- RbRa4F10 (I4/mmm, #139): DFT-r2SCAN Ra–F nearest-neighbor distance 2.67 Å, Rb–F nearest-neighbor distance 2.88 Å
- BaMoO3(SeO3) (P2_1/c, #14): DFT-r2SCAN Se–O nearest-neighbor distance 1.70 Å, Mo–O nearest-neighbor distance 1.75 Å, Ba–O nearest-neighbor distance 2.77 Å
- TiCu2Zn3 (P4/mmm, #123): DFT-r2SCAN Cu–Zn nearest-neighbor distance 2.53 Å, Ti–Zn nearest-neighbor distance 2.77 Å
- AgScSe2 (P-3m1, #164): DFT-r2SCAN Sc–Se nearest-neighbor distance 2.72 Å, Ag–Se nearest-neighbor distance 2.87 Å
- Ta3PtN (Cmcm): DFT-r2SCAN Ta–N nearest-neighbor distance 2.15 Å, Ta–Pt nearest-neighbor distance 2.73 Å
- Ba12Pd5Pt (C2/m, #12): r²SCAN+rVV10 Ba–Pt nearest-neighbor distance 3.11 Å, Ba–Pd nearest-neighbor distance 3.15 Å
- Cs2AuICl6 (I4/mmm, #139): r²SCAN+rVV10 Au–Cl nearest-neighbor distance 2.32 Å, I–Cl nearest-neighbor distance 2.59 Å, Cs–Cl nearest-neighbor distance 3.82 Å
- CdIn2I2Cl2 (C2/m, #12): r²SCAN+rVV10 Cd–Cl nearest-neighbor distance 2.62 Å, In–Cl nearest-neighbor distance 2.94 Å, Cd–I nearest-neighbor distance 3.00 Å
- Sc2ZrTiP4 (P2/m, #10): DFT-r2SCAN Ti–P nearest-neighbor distance 2.56 Å, Sc–P nearest-neighbor distance 2.61 Å, Zr–P nearest-neighbor distance 2.62 Å
- MnAu8In2 (C2/m): DFT-r2SCAN Mn–Au nearest-neighbor distance 2.78 Å, Au–In nearest-neighbor distance 2.86 Å, NN Au–Au separation 2.87 Å
- Rb2RhBr2F4 (I4/mmm): DFT-r2SCAN Rh–F nearest-neighbor distance 1.91 Å, Rh–Br nearest-neighbor distance 2.48 Å, Rb–F nearest-neighbor distance 3.27 Å
- NiPa2O6 (Pnnm, #58): r²SCAN+U Ni–O nearest-neighbor distance 2.06 Å, Pa–O nearest-neighbor distance 2.16 Å
- GdIrCu (Imma, #74): DFT-r2SCAN NN Cu–Cu separation 2.48 Å, Ir–Cu nearest-neighbor distance 2.64 Å, Gd–Ir nearest-neighbor distance 2.99 Å
- Pd2ZnAl (Fm-3m, #225): DFT-r2SCAN Pd–Al nearest-neighbor distance 2.63 Å, Pd–Zn nearest-neighbor distance 2.63 Å
- Ba2Cu (Pnma): r²SCAN+rVV10 NN Cu–Cu separation 2.48 Å, Ba–Cu nearest-neighbor distance 3.19 Å
- Sr2Pt4Sn3Ge (P-4m2, #115): DFT-r2SCAN Pt–Ge nearest-neighbor distance 2.63 Å, Pt–Sn nearest-neighbor distance 2.63 Å, Sr–Sn nearest-neighbor distance 3.48 Å
- Na3Hg2RhO6 (C2/m): DFT-r2SCAN Rh–O nearest-neighbor distance 1.97 Å, Na–O nearest-neighbor distance 2.30 Å, Hg–O nearest-neighbor distance 2.32 Å
- CsMnGe2Br8 (P-1, #2): r²SCAN+U+rVV10 Ge–Br nearest-neighbor distance 2.44 Å, Mn–Br nearest-neighbor distance 2.48 Å, Cs–Br nearest-neighbor distance 3.52 Å
- TaRh4Al5 (P4/mmm, #123): DFT-r2SCAN Rh–Al nearest-neighbor distance 2.57 Å, Ta–Al nearest-neighbor distance 2.86 Å
- Tl2Cu2SnS4 (Ibam): DFT-r2SCAN Cu–S nearest-neighbor distance 2.29 Å, Sn–S nearest-neighbor distance 2.41 Å, Tl–S nearest-neighbor distance 3.28 Å
- Mg2Ir (I4/mcm, #140): DFT-r2SCAN Mg–Ir nearest-neighbor distance 2.68 Å
- Fr2PtCl6 (Fm-3m, #225): r²SCAN+rVV10 Pt–Cl nearest-neighbor distance 2.34 Å, Fr–Cl nearest-neighbor distance 3.65 Å
- Cr2Ru5 (C2/c): DFT-r2SCAN Cr–Ru nearest-neighbor distance 2.60 Å, NN Ru–Ru separation 2.60 Å
- BaCuMnSe3 (Cmcm, #63): DFT-r2SCAN Cu–Se nearest-neighbor distance 2.41 Å, Mn–Se nearest-neighbor distance 2.65 Å, Ba–Se nearest-neighbor distance 3.32 Å
- Ti3Au5 (P4/mmm, #123): DFT-r2SCAN Ti–Au nearest-neighbor distance 2.80 Å
- C12H15ClN2O5 (P-1, #2): r²SCAN+rVV10 H–O nearest-neighbor distance 0.97 Å, H–N nearest-neighbor distance 1.01 Å, C–H nearest-neighbor distance 1.08 Å, C–O nearest-neighbor distance 1.26 Å, C–N nearest-neighbor distance 1.33 Å, NN C–C separation 1.36 Å
- BaCuSnSe3 (P2_1/m, #11): r²SCAN+rVV10 Cu–Se nearest-neighbor distance 2.42 Å, Sn–Se nearest-neighbor distance 2.79 Å, Ba–Se nearest-neighbor distance 3.28 Å
- Li3Er3SnS8 (R-3m, #166): DFT-r2SCAN Sn–S nearest-neighbor distance 2.58 Å, Er–S nearest-neighbor distance 2.68 Å, Li–S nearest-neighbor distance 2.69 Å
- Sc3Mg2Rh (Cmmm, #65): DFT-r2SCAN Sc–Rh nearest-neighbor distance 2.80 Å, Sc–Mg nearest-neighbor distance 2.90 Å
- MgHgSnS4 (Imma, #74): DFT-r2SCAN Hg–S nearest-neighbor distance 2.47 Å, Sn–S nearest-neighbor distance 2.53 Å, Mg–S nearest-neighbor distance 2.56 Å
- Cs2PdCl6 (Fm-3m, #225): r²SCAN+rVV10 Pd–Cl nearest-neighbor distance 2.34 Å, Cs–Cl nearest-neighbor distance 3.58 Å
- La5Ir2Pt (Cmcm, #63): DFT-r2SCAN La–Ir nearest-neighbor distance 2.79 Å, La–Pt nearest-neighbor distance 2.93 Å